First-principles data

| compound | symmetry | method | Seebeck tensor component S<sub>aa</sub> at room temperature without doping [μV K⁻¹] | Seebeck tensor component S<sub>aa</sub> at 600 K without doping [μV K⁻¹] | Seebeck tensor component S<sub>aa</sub> at 900 K without doping [μV K⁻¹] | intrinsic Seebeck coefficient along the c axis at room temperature [μV K⁻¹] | intrinsic Seebeck coefficient along the c axis at 600 K [μV K⁻¹] | intrinsic Seebeck coefficient along the c axis at 900 K [μV K⁻¹] |
|---|---|---|---|---|---|---|---|---|
| CaMg<sub>2</sub>Bi<sub>2</sub> | P-3m1 | HSE06 + spin-orbit coupling | -462 | -272 | -204 | 685 | 355 | 245 |